DFT results

Crystal & Symmetry & Case & Functional & Remark & Result \\
\hline
trigonal W$_2$C & P$\bar{3}$1m & Si$_{C}$ defect, most stable of the symmetry-inequivalent sites, chemical-potential limits from the pure elements or the onset of spontaneous vacancies, other compounds neglected & PBEsol on r2SCAN geometries & not checked against measurements & defect formation energy of dissolved Si, W-rich chemical potentials, bulk Si reference 3.32 eV; defect formation energy of dissolved Si, C-rich chemical potentials, bulk Si reference 3.53 eV \\
α-Si$_3$N$_4$ & - & Au$_{Si}$ defect, substitutional on Wyckoff letter c (multiplicity 6), nitrogen coordination number 4, mean neighbour distance 1.74 Å & DFT-HSE06 & - & E$_{ZPL}$ (electron capture, initial charge -1) 3.39 eV; Franck-Condon shift d$_{FC}$ for capture of an electron by a center of charge -1 1.43 eV; average phonon energy ⟨ħω⟩ for electron trapping at a defect of charge -1 69 meV; classical CC-diagram barrier to nonradiative electron trapping by a defect of charge -1 0.67 eV; vertical emission energy for radiative electron capture by the -1 state 1.96 eV; photoluminescence linewidth at room temperature for recombination of a conduction-band electron with the defect in charge state -1 0.79 eV \\
the gas-phase dissociative ionization e⁻ + SiMe3F → SiMe2F + CH3⁺ + 2 e⁻ & - & - & CCSD(T)//ωB97X-D3(BJ) & not checked against measurements & thermodynamic threshold energy at 0 K 13.86 eV \\
amorphous multicomponent oxide with In, Ga and Zn cations in a mole ratio of 1:3:6 & - & Ga atom (bonded to 4 O at 1.81 to 1.93 Å), defect-free, melt-quenched sample 3 & DFT-r2SCAN & such values missed their lab check; a learned potential made the glass & nuclear quadrupole coupling constant C_Q of ⁷¹Ga 23.1 MHz; asymmetry parameter of the nuclear quadrupole interaction 0.63 \\
zinc-blende InAs & - & Cl$_{As}$ defect, charge state +2 & DFT-r2SCAN & the host's gap nearly or wholly closes in this functional & on-site IFC of Cl (isotropic) 1.4 eV/Å² \\
alpha-Al$_2$O$_3$ & R$\bar{3}$c & N$_{O}$-N$_{O}$ complex, charge +2, C1 symmetry, local vibrational mode: the only one, mainly a stretch of N-N & DFT-r2SCAN & - & fractional contribution to the mode's kinetic energy from the defect's other nitrogen atom 0.50; mode kinetic energy fraction on one of the two defect N atoms 0.50; inclination to the c axis of the motion of the other atom of the defect's nitrogen pair 36 deg \\
amorphous Ga-Zn oxide (Ga:Zn = 2:1) & - & Ga atom (bonded to 5 O; to 4 O without the defect; 2.50 Å from the defect) at interstitial H (charge -1; as a hydroxyl; nearest metals Ga at 2.4 Å, Ga at 2.4 Å, Ga at 2.5 Å, Ga at 2.5 Å and Ga at 2.6 Å) & DFT-r2SCAN & not checked against measurements; a learned potential made the glass; metals trap two of the electrons, and in HSE06 such forms are almost never as stable as charge +1; without the cell's charged background, about 0.2 eV higher per unit of positive charge; with the core hole its sign may differ & initial-state ΔBE(Ga 1s) vs. the Ga mean in the defect-free film -0.15 eV; initial-state Ga 1s core-level shift (CLS) from the same atom's binding energy in the pristine structure -0.45 eV \\
amorphous InGaZnO4 of low density (5.24 g/cm³) & - & H atom (neighbours Zn at 1.54 Å (which has 3 O); nearest O at 2.44 and 2.61 Å) at an O vacancy holding one H (charge -1; as H on metal; the missing O was bonded to 2 In and 2 Zn; nearest metals In at 1.7 Å, Zn at 1.8 Å, In at 2.1 Å, Zn at 2.3 Å and Ga at 3.4 Å) & DFT-r2SCAN & such values missed their lab check, which had only other elements; a learned potential made the glass; it may ionize in a larger cell; metals trap two of the electrons, and in HSE06 such forms are almost never as stable as charge +1 & nuclear quadrupole coupling constant C_Q of ²H 0.072 MHz; asymmetry parameter of the nuclear quadrupole interaction 0.04 \\
gaseous SiH2(OMe2)⁺ & - & doublet, cation of: (dimethyl ether)dihydridosilicon & ωB97X-D3(BJ) & - & Si–H interatomic distance (central atom to ligand) 1.478 Å; Si–O interatomic distance 1.784 Å; H–Si–H angle 116 deg; angle H-Si-O 101 deg \\
OH-terminated α-cristobalite SiO$_2$(101) bearing 4.9 single Si–OH groups per square nanometer & - & N atom (in C2H8NSi; bonded to H, C and Si; accepting an H bond from O, donating an H bond to O) of the adsorbed product of the step O-SiH2(NEt2)* → O-SiH2(NHEt)* + CH2=CH2 (earlier: SiH2(NEt2)2 binds at O-H and loses NEt2 as HNEt2), adsorption density 0.61 nm⁻² & HSE06 ΔSCF on r2SCAN+rVV10 geometries & its lab check passed, but had no case like this; the product may have lower forms & N 1s core ionization energy (relative to the vacuum level of the surface with no adsorbate, calibrated using one experimental peak) 404.40 eV \\
a Ga dangling bond (backed by three As) with added H near the interface of HfO2 on GaAs(110) & - & 0.9 Å into the GaAs from interface 1, the upper (110) face of GaAs against HfO2 & DFT-HSE06 & one site in one model; a lower structure may be missing; not checked against measurements & passivation energy ΔE$_{pass}$ w.r.t. molecular H$_2$ at E$_F$ − E$_{VBM}$ = E$_g$/2 in GaAs (< 0 if exothermic) -0.42 eV \\
tetragonal (P42/nmc) HfO$_2$:Fe with Fe at a cation-site fraction of 6.25% and compensating V_O at an O-site fraction of 1.56% & - & cell and ions relaxed to zero stress, single Hf$_{30}$Fe$_2$O$_{63}$ SQS cell & DFT-PBEsol & the same calculation in r2SCAN+rVV10 missed its lab check; the tetragonal cell is distorted, and is tetragonal only on average & ⟨ε^S⟩, static relative permittivity 32.3; minimum principal static dielectric constant (clamped, constant strain) 20.8; intermediate principal static dielectric constant at constant strain 31.2; maximum principal value of the clamped static dielectric tensor (constant strain) 44.9 \\
cubic Cu & Fm$\bar{3}$m & W impurity on the (111) surface, unreconstructed vicinal (557), A-type steps, 12.4 Å terraces, W adatom attached to the step, one per 7.6 Å of step length & DFT-PBEsol & - & Δz above the unrelaxed step-edge atoms -0.14 Å; signed horizontal distance from the ideal, unrelaxed step edge (downhill positive) 2.10 Å; closest W-Cu contact 2.44 Å \\
clean (110) surface of RuAl & - & surface Ru atom (bonded to H, 6 Al and 4 Ru; level with the adsorbate-free surface's top heavy atom) beside reacted SiMe3(NHSiMe3) (split into C5H16NSi2 (on Ru) and CH3 (on Ru)), adsorption density 1.00 nm⁻² & RPBE ΔSCF on r2SCAN+rVV10 geometries & its lab check passed, but had no case like this; its calibration, in a metal, may not carry over; other products may be lower & E$_B$(Ru 3d5/2) (E$_F$ = 0, calibrated to one experimental line) 278.55 eV \\
the reaction NiCp2* → Ni(cyclo[CCHCHCHCH])(Cp)* + H* on Ni/Si-terminated NiSi(111) precovered with 1.3 (Cp) per nm² & - & 1.54 nm² cell & harmonic transition-state theory on optB88-vdW//rev-vdW-DF2 & the same calculation in rev-vdW-DF2 missed its lab check on clean surfaces' barriers; any barrier to entering the layer is left out; may be too fast, as any rise to the separated fragments isn't counted & log10(reaction probability per collision from the gas) at 300 °C, site blocking by the layer ignored 0.0 \\
bare Ru(0001) & - & reaction HfCp(NMe2)3 → C11H22HfN3* + H* (by C-H scission; HfCp(NMe2)3 = (cyclopentadienyl)tris(dimethylamido)hafnium) at a full inhibitor layer of methanethiol (bound by MeSH → CH3S* + ½ H2; 6.3 per nm²), 1.57 nm² cell & r2SCAN+rVV10 & an unconfirmed saddle; the inhibitors move aside, over an unknown barrier & reacting C-H distance at the transition state 1.93 Å; reacting H-Ru distance at the transition state 1.77 Å; reacting C-Ru distance at the transition state 2.94 Å \\
mixed H/Cl-terminated Si(110), made from the one-H-per-top-Si-atom surface by replacing 2.4 H per nm² with Cl & - & simulation cell with a 1.25 nm² cross-section parallel to the surface & HSE06//r2SCAN+rVV10 & r2SCAN+rVV10 missed its lab check on level shifts & valence band maximum of the slab's upper half relative to vacuum -5.55 eV; E$_{CBM}$ − E$_{vac}$ for the slab's top half -3.91 eV \\
atomic O adsorbed on Co/Si-terminated CoSi(100) precovered with 13.7 Si per nm² & - & 1.17 nm² cell & RPBE//rev-vdW-DF2 & the same calculation in rev-vdW-DF2 missed its lab check on clean surfaces & formation energy with H$_2$O(g) and H$_2$(g) as reference states -1.15 eV; change in adsorption energy relative to the clean surface (positive = weaker binding) -1.11 eV \\
fluorinated rutile SnO2(110), with 4.7 terminal F and 4.7 bridging F per nm², after replacing 2.3 O per nm² by 2 F each & - & 1.29 nm² cell & r2SCAN+rVV10 & a rebuilt layer, which a real surface needn't reach; sensitive to the slab's thickness & valence band maximum of the slab's upper half relative to vacuum -9.96 eV; E$_{CBM}$ − E$_{vac}$ for the slab's top half -8.14 eV \\
hexagonal Pd$_2$Ge & P$\bar{6}$2m & r²SCAN geometry & DFT-HSE06 & - & mean Fermi velocity v$_F$ 9.87 ×10⁵ m/s \\
aminated m-HfO$_2$(001) with 3.8 bridging NH$_2$ and 3.8 bridging OH per nm² & - & etch step *Hf + *NH2 + HF(g) + H2O(g) → *Hf-F + H2O(g) + NH3(g) (HF turning NH2 into NH3, with H2O as the proton's relay), simulation cell with a 1.06 nm² cross-section parallel to the surface & ωB97M-V//r2SCAN+rVV10 & not checked against measurements; the surface is metastable, as it has a lower form & total binding energy of the two co-adsorbed molecules before reaction (negative if bound) -1.08 eV; overall reaction energy, separated reactants to separated products -0.22 eV; energy of the separated products relative to the separated reactants, at the most favourable site found -1.06 eV; reaction energy before product desorption, relative to the separated reactants -2.07 eV \\
the reaction Ir(acac)2* → Ir(acac)* + acac* on Al/Ir-terminated IrAl(110) & - & acac: acetylacetonate & r2SCAN+rVV10//rev-vdW-DF2 & the same calculation in rev-vdW-DF2 missed its lab check; DFT didn't follow the whole path & transition-state energy relative to the adsorbed reactant 1.72 eV \\
the gas-phase dissociative ionization e⁻ + Ge(O)Me2 → Ge(O)Me⁺ + CH3 + 2 e⁻ & - & - & PBE0-D3(BJ)//ωB97X-D3(BJ) & not checked against measurements & thermodynamic threshold energy at 0 K 10.87 eV \\
wurtzite GaN & P6$_3$mc & Co$_{Ga}$ defect, charge 0, spin 2, about Cs symmetry, nucleus: Ga with 4 N at 1.94 to 1.95 Å, 3.18 Å from the atom with the most spin, mean of 2 alike, the lower in isotropic coupling's size of 2 such & r2SCAN on HSE06 geometries & the isotropic part lacks core polarization; in a test radical the isotropic part was over 25% off the all-electron value & ⁶⁹Ga isotropic hyperfine coupling 0.20 MHz; ⁶⁹Ga anisotropic hyperfine parameter b (A∥ = a + 2b) 0.83 MHz \\
bare TiN(100) & - & MoCl5 adsorbed on a full inhibitor layer of benzotriazole (bound by benzotriazole → C6H4N3* + ½ H2; 5.0 per nm²), 1.78 nm² cell & optB88-vdW//r2SCAN+rVV10 & not checked against measurements; its electronic state is in doubt; the adsorbed precursor is ionized, so this holds only at about one per cell & non-dissociative adsorption energy (negative if bound) -1.20 eV \\
the gas-phase reaction SnCl4 + NH3 → SnCl3(NH2) + HCl & - & - & ωB97M-V//PBE0-D3(BJ) & not checked against measurements; the saddle lies below the separated products; the barrier from the reactants' complex may be much higher & ΔH^‡ at 298 K for one step, referenced to isolated reactants 61.3 kJ mol⁻¹; one-step Gibbs activation energy at 298 K and 1 bar with respect to the free reactants 101 kJ mol⁻¹; one-step Gibbs activation energy at 500 K and 1 bar with respect to the free reactants 129 kJ mol⁻¹; one-step Gibbs activation energy at 700 K and 1 bar with respect to the free reactants 157 kJ mol⁻¹ \\
PH$_3$/freestanding 1L-MoS$_2$ with V_S in the top S plane at a concentration of 1 per 16 sites of that plane & - & molecularly adsorbed at 0.72 per nm² & HSE06-D3//r2SCAN+rVV10 & not checked against measurements & adsorption energy, defined as E(adsorbate/surface) − E(surface) − E(free adsorbate) -0.38 eV \\
Ge–H bond oxidation by peracetic acid (PAA) in water for the GeH(SiH$_3$)(OH)-H cluster model of SiGe & - & oxidation in a single elementary step, 1 molar etchant, 3 more waters included explicitly & ωB97M-V/C-PCM//B3LYP-D4 & this method missed its lab check; B3LYP-D4 and ωB97M-V disagree, so the saddle may be misplaced; probably too high, as this functional overestimates saddles with a long O-O bond; ωB97M-V's barriers for Ge and SiGe are far above those from measured etch rates & Gibbs energy of activation at 25 °C taken as the largest increase from the reactants or any preceding minimum 128.3 kJ mol⁻¹; log10 of the reaction rate per bond in 1/s from the Eyring equation at 25 °C with 1 M etchant -9.7 \\
a-Ga$_2$O$_3$ & - & mean spectrum of 8 random O atoms, quenched, defect-free, sample ID 3, 1 eV broadening applied, energy calibrant: measured ZnO peak & r2SCAN with half a core hole & not checked against measurements; a learned potential made the glass & X-ray absorption cross-section σ at O K-edge peak 1 of 2 0.95 Mb; O K-edge XAS peak cross-section (peak 2 of 2) 1.02 Mb \\
isolated neutral Na–Ir diatomic system & - & spin-polarized (unrestricted), lowest state found & scalar-relativistic Hartree-Fock & unlike r2SCAN's & net number of unpaired electrons at 0.6 Å 2; net number of unpaired electrons at 0.9 Å 2; net number of unpaired electrons at 1.5 Å 2 \\
cubic Ni$_4$N & Pm$\bar{3}$m & - & rev-vdW-DF2 & not checked against measurements & formation energy 0.1 eV/atom \\
an adlayer of CO on Mo(321) & - & 1.11 nm² cell & optB88-vdW//rev-vdW-DF2 & the surface itself rearranges; at best metastable in rev-vdW-DF2; a forced packing, past saturation; may be far too high, as forms that rebuild the surface were set aside & average adsorption energy per adsorbate at a coverage of 19.8 nm⁻² (negative if bound) -0.97 eV \\